Calculated properties

## cubic Laves phase Pt₂Ho
OFR2 results
formation energy from the elements: -1.16 eV atom⁻¹